Simulation summary

Compound, System, Method, Remark, Ni-Si bond length (min) [Å], Longest Ni-Si bond distance [Å], Length of the Ni-Ga bond to the adsorbed species [Å]
"bare NiSi (010) substrate (Pnma axes, b < a, c)", "surface Ni atom (bonded to 4 Si, and to Ga of the adsorbate; 0.1 Å below the adsorbate-free surface's top heavy atom) beside reacted GaMe3 (split into CH3Ga (on Ni and Si) and 2 × CH3 (on Si)), adsorption density 0.89 nm⁻²", r2SCAN+rVV10, "the thin slab distorts; the surface is metastable, as it has a lower form; other products may be lower", 2.23, 2.26, 2.45